Calculated properties

r2SCAN gives MnRhAl2 (space group P4/mmm, no. 123) a mean Bader charge (Mn) of -0.68 e, a mean Bader charge (Rh) of -2.32 e and a mean Bader charge (Al) of 1.50 e.
r²SCAN+rVV10 predicts that Rb2Ag2SrI6 (space group C2/m, no. 12) has a mean Bader charge (Rb) of 0.85 e, a mean Bader charge (Ag) of 0.33 e, a mean Bader charge (Sr) of 1.54 e and a mean Bader charge (I) of -0.65 e.
r2SCAN gives YScSn2 (space group Pmc2_1, no. 26) a mean Bader charge (Y) of 1.52 e, a mean Bader charge (Sc) of 1.43 e and a mean Bader charge (Sn) of -1.47 e.
r²SCAN+rVV10 gives CeMgCl6 (space group C2/m, no. 12) a mean Bader charge (Ce) of 2.22 e, a mean Bader charge (Mg) of 1.74 e and a mean Bader charge (Cl) of -0.66 e.
r²SCAN+rVV10 predicts that SrPt2Bi2 (space group P2_1/m, no. 11) has a mean Bader charge (Sr) of 1.45 e, a mean Bader charge (Pt) of -1.04 e and a mean Bader charge (Bi) of 0.31 e.
r2SCAN predicts that La2Au3Ga6 (space group P-62m, no. 189) has a mean Bader charge (La) of 1.64 e, a mean Bader charge (Au) of -1.35 e and a mean Bader charge (Ga) of 0.13 e.
r²SCAN+rVV10 predicts that Rb3MnSc3Te8 (space group R-3m, no. 166) has a mean Bader charge (Rb) of 0.78 e, a mean Bader charge (Mn) of 0.97 e, a mean Bader charge (Sc) of 1.70 e and a mean Bader charge (Te) of -1.05 e.
r2SCAN predicts that TaMnGa (space group Imma, no. 74) has a mean Bader charge (Ta) of 0.58 e, a mean Bader charge (Mn) of -0.07 e and a mean Bader charge (Ga) of -0.51 e.
r²SCAN+rVV10 predicts that CsReBr4 (space group Pbca, no. 61) has a mean Bader charge (Cs) of 0.85 e, a mean Bader charge (Re) of 1.09 e and a mean Bader charge (Br) of -0.49 e.
r2SCAN predicts that LaPd3Ge2 (space group C2/m, no. 12) has a mean Bader charge (La) of 1.61 e, a mean Bader charge (Pd) of -0.50 e and a mean Bader charge (Ge) of -0.05 e.
r²SCAN+U gives nickel(II) fluoride (NiF2) (space group Pbcn, no. 60) a mean Bader charge (Ni) of 1.51 e and a mean Bader charge (F) of -0.75 e.
r2SCAN predicts that ScBe5 (space group P6/mmm, no. 191) has a mean Bader charge (Sc) of 1.51 e and a mean Bader charge (Be) of -0.30 e.
r2SCAN predicts that La2CoAu (space group R-3m, no. 166) has a mean Bader charge (La) of 1.25 e, a mean Bader charge (Co) of -1.36 e and a mean Bader charge (Au) of -1.13 e.
r2SCAN predicts that Zr6FeGa2 (space group P-62m, no. 189) has a mean Bader charge (Zr) of 0.89 e, a mean Bader charge (Fe) of -2.02 e and a mean Bader charge (Ga) of -1.68 e.
r²SCAN+rVV10 predicts that OsBr2F2 (space group Cmmm, no. 65) has a mean Bader charge (Os) of 1.60 e, a mean Bader charge (Br) of -0.17 e and a mean Bader charge (F) of -0.63 e.
r2SCAN predicts that Ni2CoSi (space group P2_1/m, no. 11) has a mean Bader charge (Ni) of -0.16 e, a mean Bader charge (Co) of -0.12 e and a mean Bader charge (Si) of 0.45 e.
r2SCAN gives CmCl3 (space group P6_3/m, no. 176) a mean Bader charge (Cm) of 2.09 e and a mean Bader charge (Cl) of -0.70 e.
r²SCAN+U gives CaCd2NpO6 (space group R3, no. 146) a mean Bader charge (Ca) of 1.61 e, a mean Bader charge (Cd) of 1.32 e, a mean Bader charge (Np) of 2.82 e and a mean Bader charge (O) of -1.18 e.
r2SCAN predicts that Hf3Rh2Zn3 (space group P-62m, no. 189) has a mean Bader charge (Hf) of 1.58 e, a mean Bader charge (Rh) of -1.73 e and a mean Bader charge (Zn) of -0.42 e.
r2SCAN gives HfPdSn (space group P6_3mc, no. 186) a mean Bader charge (Hf) of 1.59 e, a mean Bader charge (Pd) of -1.25 e and a mean Bader charge (Sn) of -0.34 e.
r2SCAN gives Si2BAs (space group I-42d, no. 122) a mean Bader charge (Si) of 1.75 e, a mean Bader charge (B) of -2.08 e and a mean Bader charge (As) of -1.43 e.
r2SCAN gives CeRuPO (space group P4/nmm, no. 129) a mean Bader charge (Ce) of 2.04 e, a mean Bader charge (Ru) of -0.18 e, a mean Bader charge (P) of -0.56 e and a mean Bader charge (O) of -1.30 e.
r2SCAN predicts that CaRuZn3 (space group Cmcm, no. 63) has a mean Bader charge (Ca) of 1.36 e, a mean Bader charge (Ru) of -0.74 e and a mean Bader charge (Zn) of -0.20 e.
r2SCAN gives Gd2(BO3)F3 (space group P21/c) a mean Bader charge (Gd) of 2.31 e, a mean Bader charge (B) of 2.42 e, a mean Bader charge (O) of -1.54 e and a mean Bader charge (F) of -0.81 e.